Simulation summary

According to r2SCAN on r2SCAN+rVV10 geometries, a surface O atom (bonded to 3 Hf, and to Hf of the adsorbate; 1.2 Å below the adsorbate-free surface's top heavy atom) beside the adsorbed product of the step O-Hf(NEtMe)3* + O → O-Hf(NEtMe)2(NMeCHMe)* + OH (earlier: Hf(NEtMe)4 binds at O-H and loses NEtMe as HNEtMe) on hydroxylated monoclinic HfO2(-111), with 2.3 terminal OH and 2.3 bridging OH per nm² (coverage 0.76 per nm²) (remark: the product may have lower forms) has an O Bader charge (ground state) of -1.37 e and a final-state Bader charge of O, including the core-hole charge of -0.84 e.
At the r2SCAN on r2SCAN+rVV10 geometries level, a surface O atom (bonded to H and Si, and to Mg of the adsorbate; 0.4 Å below the adsorbate-free surface's top heavy atom; one of 2 alike) beside intact adsorbed MgCp2 on a-SiO2 with OH coverage of 4.1 nm⁻² (adsorbed at an areal density of 0.69/nm²) (remark: one small patch, and a learned potential made the glass; the surface is metastable, as it has a lower form; partly dissociated, with a bond stretched by over 18%) shows an O Bader charge (ground state) of -1.53 e, a final-state Bader charge of O, including the core-hole charge of -0.93 e and a max–min spread in initial-state O 1s chemical shifts among like atoms of 0.09 eV.
According to r2SCAN on r2SCAN+rVV10 geometries, a surface O atom (bonded to 3 Zr, and to Si of the adsorbate; 0.1 Å below the adsorbate-free surface's top heavy atom) beside intact adsorbed SiH2I2 on bare monoclinic ZrO2(-111) (coverage 0.75 per nm²) (remark: partly dissociated, with a bond stretched by over 18%; at best metastable, as a reacted form is lower) has an O Bader charge (ground state) of -1.56 e and a final-state Bader charge of O, including the core-hole charge of -0.94 e.
According to r2SCAN on r2SCAN+rVV10 geometries, a surface O atom (bonded to Ti, and to Ti of the adsorbate; accepting an H bond from O; level with the adsorbate-free surface's top heavy atom) beside the adsorbed product of the step O-Ti(NMe2)3* + OH → O-Ti(NMe2)2(OH)* + NMe2 (earlier: Ti(NMe2)4 binds at O-H and loses NMe2 as HNMe2) on anatase TiO2(001) hydroxylated to 4.7 terminal OH groups/nm² (adsorbed at an areal density of 0.78/nm²) (remark: the real surface's full reconstruction is left out; the product may have lower forms) has an O Bader charge (ground state) of -1.15 e and a final-state Bader charge of O, including the core-hole charge of -0.73 e.